DFT results

Task: estimate the DFT (r2SCAN) result for Si on Ga's site next to interstitial O in InGaZnO4 (space group P2/m) (Ga and Zn ordered in rows, charge -1, on the O site with 2 Ga at 1.89 to 1.90 Å and 2 Zn at 1.99 to 2.34 Å).
Answer: q_Bader(Zn) for one atom 2.6 Å from the defect center 1.32 e, q_Bader(O) for one atom 2.6 Å from the defect center -1.40 e, O Bader charge averaged over 2 atoms located 3.0 Å from the center of the defect -1.30 e, q_Bader(Zn) for one atom 3.2 Å from the defect center 1.35 e, q_Bader(O) for one atom 3.2 Å from the defect center -1.29 e and q_Bader(Zn) for one atom 3.5 Å from the defect center 1.35 e